{"formula": "GaN", "case": "manganese-for-gallium substitution paired with a beryllium-for-gallium substitution, charge -1, spin 2, about Cs symmetry, nucleus: N with 1 Be at 1.83 Å, 1 Mn at 1.92 Å and 2 Ga at 1.97 Å, 1.92 Å from the atom with the most spin", "xc": "DD-PBE0 on HSE06 geometries", "a_iso(¹⁴N) [MHz]": -2.83, "dipolar hyperfine coupling T of ¹⁴N (A∥ = A_iso + 2T) [MHz]": -1.99, "net unpaired spin inside the atomic Voronoi polyhedron [electrons]": -0.077}
{"formula": "AlN", "case": "aluminum-site vacancy paired with a sulfur-for-nitrogen substitution, charge 0, spin 1, about Cs symmetry, nucleus: N with 4 Al at 1.89 to 1.90 Å, 2.9 Å from the atom with the most spin, mean of 2 alike, the higher in isotropic coupling's size of 2 such", "xc": "HSE06", "a_iso(¹⁴N) [MHz]": 2.07, "dipolar hyperfine coupling T of ¹⁴N (A∥ = A_iso + 2T) [MHz]": 1.12, "¹⁴N quadrupole coupling constant e²qQ/h [MHz]": 0.11, "EFG asymmetry (Vxx − Vyy)/Vzz": 0.73, "net unpaired spin inside the atomic Voronoi polyhedron [electrons]": 0.037, "spin-up minus spin-down s occupation in the atom's PAW sphere [electrons]": 0.002}